crystal  space group  system  theory  remark  distance from the Fe atom to its nearest neighbour, Ga (charge +1) [Å]
GaSb (gallium(III) antimonide)  -  interstitial Fe atom (Fe_i)  HSE06  this charge state isn't settled  2.64
GaAlSb2  P-4m2  interstitial Fe, an ordered alloy  r2SCAN+rVV10  -  2.62